DFT results

A vacant titanium site (VTi) in antiferrodistortive SrTiO₃ (charge -3, spin 1/2, about C1 symmetry, nucleus: Sr with 12 O at 2.44 to 2.97 Å, 2.44 Å from the atom with the most spin, mean of 2 alike) was studied in r²SCAN on HSE06 geometries (remark: this charge is never the stable one; some of the distortion may be the host's own), where its CQ(⁸⁷Sr) equals -32.5 MHz and its spin density integrated over the atom's Voronoi cell equals -0.004 electrons.